{"compound": "K2RaMnV2O8", "space_group": "P-3m1", "method": "r²SCAN+U", "hole mass (in the ab plane) [m_e]": 22}